[r2SCAN+D4] Cd4Hg3Se2Te5 in P1, #1, neutral V_{Cd} (site 4 of 4), 28-atom cell, from the pure elements: formation enthalpy = 2.59 eV
[HSE06] As2Se5Sn2 in P-3m1, #164, Bi_{Se} (next to 3 As), 1 in 20: calculated energy of the lowest unoccupied state relative to the highest occupied state = 0.000 eV
[HSE06] Chevrel-phase Mo6NaSe8: DOS near E_F (about ±0.4 eV) = 0.347 states/eV per atom
[SevenNet-l3i5 (machine-learned potential)] CS4Se3Y8 in R-3m, #166, La_{Y} (next to 3 S and 3 Se), 1 in 16: substitutional energy = -0.11 eV